Li3CeY2S6 (C2/m) by r2SCAN meta-GGA -> magnetization 0.046 T